Computed values

When a (100) film of GeTe (about 12 Å thick) is calculated with rev-vdW-DF2, the cell length a is 4.230 Å, the cell length b is 4.310 Å, the mean nearest-neighbor separation is 2.779 Å and the distance between the outermost atomic planes is 9.136 Å.

When Ti$_4$NbN$_5$ (R$\bar{3}$m) is calculated with PBEsol, the cell length a is 2.989 Å and the cell length c is 36.98 Å.

We ran LDA on Sn$_3$C$_2$Ge (I$\bar{4}$m2) and found that its cell length a is 3.273 Å and its cell length c is 21.26 Å.

We ran r²SCAN on MgZnSSe (P3m1) and found that its cell length a is 3.998 Å, its cell length c is 13.12 Å, its ρ is 3.671 g/cc, its mean nearest-neighbor separation is 2.407 Å and its shortest nearest-neighbor distance is 2.333 Å.

We ran r²SCAN on KPt$_2$Se$_3$ (R$\bar{3}$m) and found that its cell length a is 7.425 Å and its cell length c is 19.42 Å.

We ran PBEsol on Ag1 Na1 O4 Sc2 (C2/m, #12) and found that its cell length a is 11.35 Å, its cell length b is 3.184 Å, its cell length c is 5.487 Å, its ρ is 4.926 g/cc, its mean nearest-neighbor separation is 2.162 Å and its ∠(a, c) of the conventional cell is 104.4 deg.

We ran PBEsol on an antimony-on-germanium substitution in germanium monosulfide (R3m) (doped with 25% antimony) and found that its cell length a is 3.624 Å, its cell length c is 10.79 Å, its ⟨d$_{NN}$⟩ (dopant site, 6-fold coordination) is 2.760 Å and its volumetric strain based on volume per atom is 6.518 %.

We ran PBEsol on a germanium-on-phosphorus substitution in Al$_2$AsP (P$\bar{4}$m2) (substitution level 1/8) and found that its cell length a is 3.957 Å, its cell length c is 5.585 Å, its ⟨d$_{NN}$⟩ (dopant site, 4-fold coordination) is 2.447 Å and its volumetric strain based on volume per atom is 0.981 %.